Calculated properties

orthorhombic GaRu2Sc8(010) surface (Imm2), outermost layer Sc, subsurface ScRu by DFT (r2SCAN) -> work function 3.42 eV
rhombohedral Ir3Mg13(11-20) surface (R-3c), outermost layer half a plane of Mg, subsurface 2 Mg by DFT (r2SCAN) -> work function 3.30 eV
orthorhombic La5N4F(013) surface (Immm), outermost layer half a plane of La, subsurface F by DFT (r2SCAN) -> work function 2.72 eV
orthorhombic YbLaSe3(001) surface (Cmcm), outermost layer Se, subsurface Yb by r2SCAN+rVV10 -> work function 5.59 eV
La8Ge3Se5 (R-3m), (01-12) surface, ending in La4GeSe3 over La4Ge2Se2 by r2SCAN+rVV10 -> work function 2.85 eV
rhombohedral Ni4Ti3(14-50) surface (R-3), outermost layer TiNi, subsurface TiNi2 by DFT (r2SCAN) -> work function 4.27 eV
CuSbF6 (Fm-3m), (100) surface, ending in F over CuSbF4 by DFT (r2SCAN) -> work function 5.90 eV
tetragonal Bi3Ca5O(001) surface (I4/mcm), outermost layer CaBi2, subsurface 2 Ca by r2SCAN+rVV10 -> work function 4.59 eV
Mn3Co4Si (I4/mmm), (114) surface, ending in Mn3Co4Si over Mn3Co4Si by DFT (r2SCAN) -> work function 4.50 eV
monoclinic Ir3Si5(010) surface (P2_1/c), outermost layer half a plane of Ir2Si2, subsurface Si, 2 Ir, Si, Si, 2 Si, 2 Ir, Si, Si, Ir, 2 Si, 2 Si, Ir, Si, Si, 2 Ir, 2 Si, Si, Si, 2 Ir, Si, Ir2Si2 and Si by DFT (r2SCAN) -> work function 4.64 eV
monoclinic SnCdCu2Te3S(010) surface (Cm), outermost layer CdSnTeS, subsurface Cu by r2SCAN+rVV10 -> work function 5.08 eV
rhombohedral ZnRh4Fe3(11-20) surface (R-3m), outermost layer ZnRh4Fe3, subsurface ZnRh4Fe3 by DFT (r2SCAN) -> work function 4.69 eV